Simulation summary

At the optB88-vdW//r²SCAN+rVV10 level, the reaction MoCl5 → MoCl4* + Cl* at a full inhibitor layer of C6H6 (bound by C6H6 → C6H5* + ½ H2; 2.6 per nm²), less one molecule per cell, on bare molybdenum(110) (1.54 nm² supercell) (remark: not checked against measurements) shows a reaction energy before product desorption, relative to the separated reactants of -5.71 eV. According to r²SCAN+rVV10, the reaction AlMe3 → AlMe2* + Me* (dissociative adsorption) on (0001) face of ruthenium with 0.25 monolayer of atomic oxygen in a (2×2) superstructure on threefold hcp sites (1.01 nm² surface cell) (remark: not checked against measurements) has a reaction energy relative to the separated reactants of -2.34 eV.